Calculated properties

According to r2SCAN, intermetallic NbMo [C2/m, #12] has an average DOS within approximately ±0.2 eV of the Fermi level of 0.619 states/eV per atom, a G_H of 78.30 GPa, an E_Hill of 210.1 GPa, a ν (Hill average) of 0.342, a polycrystalline P-wave velocity of 5.889 km/s and a S-wave velocity of the polycrystalline material of 2.889 km/s.

According to LDA, intermetallic Ir3Co4 [Immm, #71] (pressurized to 9 GPa) has an average DOS within approximately ±0.2 eV of the Fermi level of 1.482 states/eV per atom, an electron spin polarization in an energy window around E_F of 4.96 % and a largest local spin magnetic moment μ_spin of 0.566 μ_B.

According to AM05, PtPdSi2 [Fm-3m] has an average DOS within approximately ±0.2 eV of the Fermi level of 0.307 states/eV per atom and an average band velocity magnitude at E_F of 9.365 10⁵ m/s.

According to MS-B86bl, Cd2WVN4 (cadmium tungsten vanadium nitride) [P-6m2, #187] has an average DOS within approximately ±0.2 eV of the Fermi level of 0.287 states/eV per atom, an electron spin polarization in an energy window around E_F of -35.87 % and a largest local spin magnetic moment μ_spin of 0.963 μ_B.

At the r2SCAN+rVV10 level, Mn3Si (manganese silicide) [Pm-3m, #221] (constrained to the Mn3Ge lattice) shows an average DOS within approximately ±0.2 eV of the Fermi level of 0.641 states/eV per atom, an average band velocity magnitude at E_F of 2.686 10⁵ m/s, an electron spin polarization in an energy window around E_F of -50.83 % and a largest local spin magnetic moment μ_spin of 3.175 μ_B. Experiment gives unstrained Mn3Si (Heusler type, Fm-3m) an ordered moment of 0.2 μB (for Mn, Mn II site, approximate).

At the TM level, CsTlRuCl6 [F-43m] shows an average DOS within approximately ±0.2 eV of the Fermi level of 0.737 states/eV per atom, an electron spin polarization in an energy window around E_F of -100 % and a largest local spin magnetic moment μ_spin of 1.403 μ_B.

According to PBEsol, intermetallic Ca5Au4Ga [P4/mmm, #123] (remark: doubtful) has an average DOS within approximately ±0.2 eV of the Fermi level of 0.663 states/eV per atom.

At the AM05 level, intermetallic Ta4Rh [I4/m, #87] shows an average DOS within approximately ±0.2 eV of the Fermi level of 0.687 states/eV per atom.

According to TM, PtInSi (platinum indium silicide) [P4/nmm, #129] (+1.5% [110] uniaxial strain, lateral dimensions fixed) has an average DOS within approximately ±0.2 eV of the Fermi level of 0.329 states/eV per atom.

At the WC level, intermetallic Ca5Pb4Al [P4/mmm, #123] (pressurized to 2 GPa) shows an average DOS within approximately ±0.2 eV of the Fermi level of 0.386 states/eV per atom.

At the MS0 level, YPdGeSi [Cmcm] (+1% biaxial strain in the (010) plane) shows an average DOS within approximately ±0.2 eV of the Fermi level of 0.289 states/eV per atom.

According to SCAN, FeCo3N [Pm-3m] (-1.2% uniaxial strain along [110]) has an average DOS within approximately ±0.2 eV of the Fermi level of 0.587 states/eV per atom, an electron spin polarization in an energy window around E_F of -72.44 % and a largest local spin magnetic moment μ_spin of 3.219 μ_B.

According to LAK, Mg2PdO3 (magnesium palladium oxide) [Immm, #71] (shear strain of +6.75% between the [100] and [010] directions) has an average DOS within approximately ±0.2 eV of the Fermi level of 0.580 states/eV per atom.

According to r2SCAN, ThSi2-type BaGe2 has an average DOS within approximately ±0.2 eV of the Fermi level of 0.368 states/eV per atom, a G_H of 22.66 GPa, an E_Hill of 58.10 GPa, a single-crystal elastic constant C11 of 68.97 GPa, a single-crystal elastic constant C12 of 34.04 GPa and a single-crystal elastic constant C13 of 24.02 GPa.

At the PBEsol level, FeIr2Ge [Fm-3m] (remark: doubtful) shows an average DOS within approximately ±0.2 eV of the Fermi level of 1.397 states/eV per atom.

According to r2SCAN, ZrPo [P63/mmc, #194] (under uniaxial strain of +0.5% in the [1-100] direction) has an average DOS within approximately ±0.2 eV of the Fermi level of 0.342 states/eV per atom, a strain energy per atom of 0.164 meV atom⁻¹ and a uniaxial stress (+ tensile, − compressive) of 0.373 GPa.

According to MS2, NbSn2S2Se4 [P3m1] (+2.4% biaxial strain in the (0001) plane) has an average DOS within approximately ±0.2 eV of the Fermi level of 0.577 states/eV per atom.

According to LDA (VWN), NbSiSe [P4/nmm, #129] has an average DOS within approximately ±0.2 eV of the Fermi level of 0.447 states/eV per atom.

At the r2SCAN level, Ag [R-3m, #166] shows an average DOS within approximately ±0.2 eV of the Fermi level of 0.262 states/eV per atom and an average band velocity magnitude at E_F of 14.17 10⁵ m/s.

At the LAK level, SrCaIrRh3 [R3m] shows an average DOS within approximately ±0.2 eV of the Fermi level of 0.914 states/eV per atom.

According to TM, A15 V3Pt [Pm-3n, #223] (pressurized to 4.5 GPa) has an average DOS within approximately ±0.2 eV of the Fermi level of 1.393 states/eV per atom.

At the AM05 level, intermetallic Ta2Ir3Co3 [Pm, #6] shows an average DOS within approximately ±0.2 eV of the Fermi level of 0.685 states/eV per atom.

At the r2SCAN-L level, intermetallic RuFeCoGa [F-43m, #216] shows an average DOS within approximately ±0.2 eV of the Fermi level of 0.645 states/eV per atom, an average band velocity magnitude at E_F of 2.558 10⁵ m/s, an electron spin polarization in an energy window around E_F of -12.34 % and a largest local spin magnetic moment μ_spin of 2.838 μ_B.

According to LDA, PdCoNiAuIn6 [Pm] (+3% biaxial strain in the (001) plane) has an average DOS within approximately ±0.2 eV of the Fermi level of 0.375 states/eV per atom.

At the r2SCAN+SOC level, Cs2CuNiCl6 (cesium copper nickel chloride) [P-3m1, #164] shows an average DOS within approximately ±0.2 eV of the Fermi level of 0.518 states/eV per atom, a largest local spin magnetic moment μ_spin of 1.581 μ_B and a highest atom-resolved orbital moment m_L in absolute value of 0.082 μ_B.

According to optPBE-vdW, intermetallic Pd2CuSn [Fm-3m, #225] (pressurized to 4 GPa) has an average DOS within approximately ±0.2 eV of the Fermi level of 0.391 states/eV per atom, an average band velocity magnitude at E_F of 9.036 10⁵ m/s and a ΔH relative to P4/mmm of -28.03 meV atom⁻¹.

According to r2SCAN, BeCu2GeO4 [I-4, #82] has an average DOS within approximately ±0.2 eV of the Fermi level of 0.503 states/eV per atom.

At the SCAN level, Mg2Ni3Si Laves phase shows an average DOS within approximately ±0.2 eV of the Fermi level of 0.381 states/eV per atom.

According to OFR2, intermetallic SrPd2GaAl [I-4m2, #119] has an average DOS within approximately ±0.2 eV of the Fermi level of 0.497 states/eV per atom.

At the WC level, AgInS2 (silver indium sulfide) [P3m1, #156] (remark: doubtful: the average over energy may be far from the value at the Fermi level itself, and can even change the other way) shows an average DOS within approximately ±0.2 eV of the Fermi level of 0.183 states/eV per atom.

According to r2SCAN, intermetallic Mg2NiAl [P63/mmc, #194] (under uniaxial strain of +0.75% in the [1-100] direction) has an average DOS within approximately ±0.2 eV of the Fermi level of 0.333 states/eV per atom, a strain energy per atom of 0.317 meV atom⁻¹ and a uniaxial stress (+ tensile, − compressive) of 0.755 GPa.

At the HSE06+D3(BJ) level, AuAgBr5 (gold silver bromide) [C2/m, #12] (remark: doubtful: the k-mesh, or the interpolation on it, may be too coarse) shows an average DOS within approximately ±0.2 eV of the Fermi level of 0.068 states/eV per atom.